{"compound": "Cu3O6Ru", "space_group": "No. 148", "method": "r2SCAN+U", "μ_0M_s [T]": 0.11, "spin polarisation P(EF) [%]": -99}
{"compound": "CoFeMg14O16", "space_group": "No. 123", "method": "r2SCAN+U", "ΔHf [eV atom⁻¹]": -2.83}
{"compound": "C6H8Cl2N2Pt", "space_group": "No. 13", "method": "r2SCAN+rVV10 shifted to the HSE06 gap", "energy at which direct absorption first reaches 1 per micrometre [eV]": 3.58, "computed absorption threshold measured from the band-gap energy [eV]": 0.65, "energy at which direct absorption first reaches 10 per micrometre [eV]": 4.97, "589 nm absorption coefficient due to k-conserving transitions [per μm]": 0.00, "ideal solar cell efficiency for a 0.5 μm thick absorber with direct absorption only [%]": 1.0}
{"compound": "In2MnO8Os", "space_group": "No. 65", "method": "r2SCAN+U", "ΔHf [eV atom⁻¹]": -1.59}